First-principles data

gas-phase reaction Al(iPr-amd)I2 → Al(CH3)I2 + CH3CH(CH3)NCNCH(CH3)CH3, iPr-amd: N,N'-diisopropylacetamidinate by PBE0-D3(BJ) (remark: not checked against measurements) → reaction enthalpy at 298 K 291.0 kJ/mol, ΔS_reaction (T = 298 K, P = 1 bar) 219 J/(mol K)
gas-phase reaction AlH(N(CH3)2)2 → AlH2(N(CH3)2) + CH3NCH2 by rev-vdW-DF2//PBE0-D3(BJ) (remark: the same calculation in ωB97M-V missed its lab check) → reaction enthalpy at 298 K 157.1 kJ/mol
gas-phase reaction SiH2Cl2 → SiHCl + HCl by ωB97M(2)//PBE0-D3(BJ) → reaction enthalpy at 298 K 277.6 kJ/mol
gas-phase reaction NbCl5 + CH3OH → Nb(CH3O)Cl4 + HCl by ωB97M-V//ωB97X-D3(BJ) (remark: this method missed its lab check on transition metals' reaction enthalpies) → enthalpy of reaction at 298 K -43.2 kJ/mol, free enthalpy of reaction ΔrG at 100 °C and 1 bar -41.0 kJ/mol, free enthalpy of reaction ΔrG at 200 °C and 1 bar -40.1 kJ/mol, free enthalpy of reaction ΔrG at 300 °C and 1 bar -39.3 kJ/mol, free enthalpy of reaction ΔrG at 400 °C and 1 bar -38.6 kJ/mol
OsO4 + NH3 → OsO3(NH2)(OH) (addition, gas phase) by PBE0-D3(BJ)//ωB97X-D3(BJ) (remark: not checked against measurements) → enthalpy of reaction at 298 K 70.2 kJ/mol
gas-phase protolysis Ti(N(CH3)2)4 + CH3OH → Ti(N(CH3)2)3(CH3O) + HN(CH3)2 by PBE0-D3(BJ)//ωB97X-D3(BJ) (remark: the same calculation in ωB97M-V missed its lab check on transition metals' reaction enthalpies) → enthalpy of reaction at 298 K -59.3 kJ/mol
gas-phase reaction ZrCp2Cl2 + HF → ZrCp2FCl + HCl by CCSD(T)//PBE0-D3(BJ) (remark: not checked against measurements) → reaction enthalpy at 298 K -2.2 kJ/mol
gas-phase reaction TiCp(OMe)3 + H2O → TiCp(OH)(OMe)2 + MeOH by ωB97M-V//PBE0-D3(BJ) (remark: not checked against measurements) → reaction enthalpy at 298 K 9.2 kJ/mol, Gibbs free energy change of the reaction at 298 K and 1 bar 7 kJ/mol, Gibbs free energy change of the reaction at 500 K and 1 bar 4 kJ/mol, Gibbs free energy change of the reaction at 700 K and 1 bar 0.0 kJ/mol
gas-phase reaction Al(CH3CH(CH3)O)Cl2 → Al(CH3CH(CH3)O)Cl + Cl by optB88-vdW//PBE0-D3(BJ) (remark: not checked against measurements) → reaction enthalpy at 298 K 466.2 kJ/mol
the gas-phase abstraction Ir(EtCp)(cod) + H → Ir(cyclo[C(CHCH3)CHCHCHCH])(cod) + H2, cod: 1,5-cyclooctadiene by PBE0-D3(BJ)//ωB97X-D3(BJ) (remark: the same calculation in ωB97M-V missed its lab check on transition metals' reaction enthalpies) → enthalpy of reaction at 298 K -58.1 kJ/mol
the gas-phase reaction Pb(OEt)2 → Pb(OH)(OEt) + C2H4 by CCSD(T)//PBE0-D3(BJ) (remark: not checked against measurements) → reaction enthalpy at 298 K 49.8 kJ/mol
the gas-phase reaction Al(CH3CH(CH2)CH3)F2 → Al(CH3CHCH2)F2 + CH3 by r²SCAN+rVV10//PBE0-D3(BJ) (remark: not checked against measurements) → reaction enthalpy at 298 K 298.5 kJ/mol
gas-phase reaction AsH2(NiPr2) → AsH + HNiPr2 by r²SCAN-D4//PBE0-D3(BJ) (remark: not checked against measurements) → reaction enthalpy at 298 K 108.6 kJ/mol
the gas-phase reaction HfCl4 + HF → HfFCl3 + HCl by ωB97M-V//PBE0-D3(BJ) → reaction enthalpy at 298 K -23.8 kJ/mol, Gibbs free energy change of the reaction at 298 K and 1 bar -28 kJ/mol, Gibbs free energy change of the reaction at 500 K and 1 bar -32 kJ/mol, Gibbs free energy change of the reaction at 700 K and 1 bar -36 kJ/mol
gas-phase silylation CoCp2 + SiH4 → Co(SiH3)Cp + CpH by r²SCAN-D4//ωB97X-D3(BJ) (remark: not checked against measurements) → enthalpy of reaction at 298 K 180.6 kJ/mol
the gas-phase reaction SiH3(NMe2) + H2O → SiH2(NMe2)(OH) + H2 by CCSD(T)//PBE0-D3(BJ) → reaction enthalpy at 298 K -97.4 kJ/mol
gas-phase reaction Al(CH3CH(CH3)O)(C2H5)2 → AlH(CH3CH(CH3)O)(C2H5) + C2H4 by optB88-vdW//PBE0-D3(BJ) (remark: the same calculation in ωB97M-V missed its lab check) → reaction enthalpy at 298 K 110.3 kJ/mol
the gas-phase reaction MoF6 + cyclo[NHSiH2NHSiH2] → Mo(NHSiH2NHSiH2F)F5, second reactant: a molecular model of a silazane ring of two Si; surface modeled: silicon nitride by ωB97M-V//ωB97X-D3(BJ) (remark: not checked against measurements; a structure keeps a stray imaginary mode) → enthalpy of reaction at 298 K -156.2 kJ/mol, free enthalpy of reaction ΔrG at 100 °C and 1 bar -105.2 kJ/mol, free enthalpy of reaction ΔrG at 200 °C and 1 bar -90.2 kJ/mol, free enthalpy of reaction ΔrG at 300 °C and 1 bar -75.1 kJ/mol, free enthalpy of reaction ΔrG at 400 °C and 1 bar -60.1 kJ/mol
gas-phase reaction SeH(OMe) → Se + MeOH by PBE0-D3(BJ) (remark: not checked against measurements) → reaction enthalpy at 298 K 97.2 kJ/mol, entropy of reaction, ΔS_rxn (T = 298 K, P = 1 bar) 116 J/(mol K)
gas-phase reaction CHICO → CHCO + I by ωB97M-V//PBE0-D3(BJ) → reaction enthalpy at 298 K 220.0 kJ/mol
gas-phase reaction TiCp2(OtBu)2 → TiCp2(OH)(OtBu) + Me2C=CH2 by r²SCAN-D4//PBE0-D3(BJ) (remark: not checked against measurements) → reaction enthalpy at 298 K 60.6 kJ/mol
the gas-phase reaction POF3 → PF2O + F by ωB97M(2)//PBE0-D3(BJ) (remark: not checked against measurements) → reaction enthalpy at 298 K 586.6 kJ/mol
gas-phase oxygen transfer Ru(C2H5)Cp(CO) + N2O → RuO(C2H5)Cp(CO) + N2 by r²SCAN-D4//ωB97X-D3(BJ) (remark: the same calculation in ωB97M-V missed its lab check on transition metals' reaction enthalpies) → enthalpy of reaction at 298 K -94.2 kJ/mol
gas-phase reaction AlH2(Me-amd) → AlH2 + Me-amd, Me-amd: N,N'-dimethylacetamidinate by optB88-vdW//PBE0-D3(BJ) (remark: not checked against measurements) → reaction enthalpy at 298 K 472.1 kJ/mol
gas-phase reaction AlMe2(OiPr) + HF → AlMeF(OiPr) + CH4 by CCSD(T)//PBE0-D3(BJ) → reaction enthalpy at 298 K -191.7 kJ/mol
Cl + SiH2I2 → HCl + SiHI2 (abstraction, gas phase) by PBE0-D3(BJ)//ωB97X-D3(BJ) → enthalpy of reaction at 298 K -78.6 kJ/mol
gas-phase reaction SnH3(NEt2) → SnH4 + EtN=CHMe by PBE0-D3(BJ) (remark: not checked against measurements) → reaction enthalpy at 298 K 63.1 kJ/mol, entropy of reaction, ΔS_rxn (T = 298 K, P = 1 bar) 150 J/(mol K)
gas-phase reaction WBr5 → WBr4 + Br by ωB97M-V//PBE0-D3(BJ) (remark: not checked against measurements; spin-orbit coupling is treated only roughly) → reaction enthalpy at 298 K 171.1 kJ/mol
gas-phase reaction Ir(MeCp)(chd) → Ir(cyclo[CH2CHCHCHCHCH])(MeCp) + H, chd: 1,3-cyclohexadiene by r²SCAN+rVV10//PBE0-D3(BJ) (remark: not checked against measurements) → reaction enthalpy at 298 K 352.0 kJ/mol
gas-phase reaction Al(CH3CH(CH3)O)Cl2 → Al(CH3)Cl2 + CH3CHO by r²SCAN-D4//PBE0-D3(BJ) (remark: not checked against measurements) → reaction enthalpy at 298 K 158.8 kJ/mol
gas-phase reaction Hf(NHMe)4 → HfH(NHMe)3 + HN=CH2 by CCSD(T)//PBE0-D3(BJ) (remark: not checked against measurements) → reaction enthalpy at 298 K 202.1 kJ/mol
gas-phase reaction W(NEt2)5 → W(NHEt)(NEt2)4 + C2H4 by ωB97M(2)//PBE0-D3(BJ) (remark: not checked against measurements) → reaction enthalpy at 298 K 45.8 kJ/mol